Calculated properties

Calculations on Bi$_4$SeS$_5$ (space group C2/m) with r2SCAN shifted to the HSE06 gap + SOC yield a calculated absorption threshold measured from the band-gap energy of 0.00 eV, a threshold energy for direct absorption of 10 per micrometer of 1.12 eV, a direct optical absorption coefficient α at λ = 589 nm of 53 per μm and a photovoltaic efficiency limit of a 0.5 μm film from direct optical transitions of 13.6 %. Calculations on La$_3$BiTe$_6$ (space group Cmc2$_1$) with r2SCAN+rVV10 shifted to the HSE06 gap yield a calculated absorption threshold measured from the band-gap energy of 0.44 eV, a threshold energy for direct absorption of 10 per micrometer of 1.78 eV, a direct optical absorption coefficient α at λ = 589 nm of 15 per μm and a photovoltaic efficiency limit of a 0.5 μm film from direct optical transitions of 20.5 %. Calculations on MgV4Sb2(PO4)6 (space group C2) with r2SCAN+U shifted to the HSE06 gap yield a calculated absorption threshold measured from the band-gap energy of 0.01 eV, a threshold energy for direct absorption of 10 per micrometer of 1.34 eV, a direct optical absorption coefficient α at λ = 589 nm of 2.5 per μm and a photovoltaic efficiency limit of a 0.5 μm film from direct optical transitions of 17.4 %. With r2SCAN+rVV10 shifted to the HSE06 gap, we obtain for Na3Ca2NpSe6 (space group C2/m) a calculated absorption threshold measured from the band-gap energy of 0.31 eV, a threshold energy for direct absorption of 10 per micrometer of 1.89 eV, a direct optical absorption coefficient α at λ = 589 nm of 15 per μm and a photovoltaic efficiency limit of a 0.5 μm film from direct optical transitions of 23.7 %. With r2SCAN shifted to the HSE06 gap + SOC, we obtain for SrPb2US6 (space group R3) a calculated absorption threshold measured from the band-gap energy of 0.12 eV, a threshold energy for direct absorption of 10 per micrometer of 2.48 eV, a direct optical absorption coefficient α at λ = 589 nm of 5.5 per μm and a photovoltaic efficiency limit of a 0.5 μm film from direct optical transitions of 22.8 %. Calculations on Tl5I3Br2 (space group C2/m) with r2SCAN shifted to the HSE06 gap + SOC yield a calculated absorption threshold measured from the band-gap energy of 0.10 eV, a threshold energy for direct absorption of 10 per micrometer of 3.01 eV, a direct optical absorption coefficient α at λ = 589 nm of 0.00 per μm and a photovoltaic efficiency limit of a 0.5 μm film from direct optical transitions of 15.4 %. Calculations on K2ZrI6 (space group R-3) with r2SCAN shifted to the HSE06 gap + SOC yield a calculated absorption threshold measured from the band-gap energy of 0.05 eV, a threshold energy for direct absorption of 10 per micrometer of 2.68 eV, a direct optical absorption coefficient α at λ = 589 nm of 0.00 per μm and a photovoltaic efficiency limit of a 0.5 μm film from direct optical transitions of 12.7 %. With r2SCAN+rVV10 shifted to the HSE06 gap, we obtain for Cu2Br3Cl (space group C2/m) a calculated absorption threshold measured from the band-gap energy of 0.61 eV, a threshold energy for direct absorption of 10 per micrometer of 2.33 eV, a direct optical absorption coefficient α at λ = 589 nm of 0.00 per μm and a photovoltaic efficiency limit of a 0.5 μm film from direct optical transitions of 12.7 %. Calculations on Li$_2$MoBr$_6$ (space group R-3) with r2SCAN+U+rVV10 shifted to the HSE06 gap yield a calculated absorption threshold measured from the band-gap energy of 0.33 eV, a threshold energy for direct absorption of 10 per micrometer of 1.57 eV, a direct optical absorption coefficient α at λ = 589 nm of 8.0 per μm and a photovoltaic efficiency limit of a 0.5 μm film from direct optical transitions of 22.1 %. Calculations on C21H13N3O2 (space group P-1) with r2SCAN+rVV10 shifted to the HSE06 gap yield a calculated absorption threshold measured from the band-gap energy of 0.07 eV, a threshold energy for direct absorption of 10 per micrometer of 2.74 eV, a direct optical absorption coefficient α at λ = 589 nm of 0.00 per μm and a photovoltaic efficiency limit of a 0.5 μm film from direct optical transitions of 7.2 %. With r2SCAN shifted to the HSE06 gap + SOC, we obtain for Pb2InI5 (space group I4/mcm) a calculated absorption threshold measured from the band-gap energy of 0.23 eV, a threshold energy for direct absorption of 10 per micrometer of 2.46 eV, a direct optical absorption coefficient α at λ = 589 nm of 0.053 per μm and a photovoltaic efficiency limit of a 0.5 μm film from direct optical transitions of 16.4 %. With r2SCAN+rVV10 shifted to the HSE06 gap, we obtain for WMoTe$_4$ (space group Cmm2) a calculated absorption threshold measured from the band-gap energy of 0.08 eV, a threshold energy for direct absorption of 10 per micrometer of 1.52 eV, a direct optical absorption coefficient α at λ = 589 nm of 24 per μm and a photovoltaic efficiency limit of a 0.5 μm film from direct optical transitions of 30.5 %.